Calculated properties

## Ag atom inserted into amorphous Ru50Zr50, atom relaxed after insertion at the largest voids, unweighted mean over sites
DFT (r2SCAN) results
remark: not checked against measurements; a learned potential made the glass
incorporation energy with respect to bulk Ag: 0.53 eV
solution energy at the transition state of the lowest-barrier hop (bulk Ag reference): 1.63 eV

## SnO2 with an amorphous structure, one Ne atom, energetically preferred site in one glass model, centered 1.88 Å from the nearest atom of the unperturbed network, closest approach Ne–O at 2.38 Å
PBE0-D3(BJ) on r2SCAN+rVV10 geometries results
remark: not checked against measurements; a learned potential made the glass
energy of solution from the gas phase (negative if energetically favourable): 0.86 eV

## Ge atom inserted into amorphous Zr2Al2O7, defect charge +4, E_F at mid-gap, mean over cells (lowest-energy site in each)
PBEsol on r2SCAN geometries results
remark: not checked against measurements; a learned potential made the glass
incorporation energy with respect to bulk Ge: 1.34 eV
solution energy referenced to the isolated Ge atom: -2.81 eV

## Ni atom inserted into amorphous La2Si2O7, defect charge -1, E_F at mid-gap, mean over cells (lowest-energy site in each)
HSE06 on r2SCAN geometries results
remark: not checked against measurements; a learned potential made the glass
solution energy referenced to the isolated Ni atom: -0.14 eV

## NiSi2 [No. 225], In atom occupying a Si lattice site, chemical potentials bounded by the elemental phases or spontaneous vacancy formation, competing compounds not considered
optB86b-vdW on r2SCAN geometries results
remark: not checked against measurements
dissolution energy of In from bulk In (Ni-rich): 0.36 eV
dissolution energy of In from bulk In (Si-rich): 0.85 eV

## IrSi [No. 62], Br interstitial defect, Br at its most stable position, relative to Br2 gas
r2SCAN+rVV10 on rescaled r2SCAN geometries results
remark: not checked against measurements; the lowest interstitial has a host atom off its site, which may take a high barrier to reach; the small cell strains the interstitial, raising its energy
solution energy without ZPE correction: 5.73 eV
solution energy including r2SCAN zero-point energy: 5.75 eV

## ZrN [Fm-3m], Bi on N's site
DFT (r2SCAN) results
remark: not checked against measurements
Bi impurity formation energy, referenced to bulk Bi and N2: 11.44 eV

## Ta2N [No. 162], Rh interstitial defect
DFT (r2SCAN) results
remark: not checked against measurements; a lower, disordered structure isn't counted
E_sol(Rh) vs. bulk Rh: 5.53 eV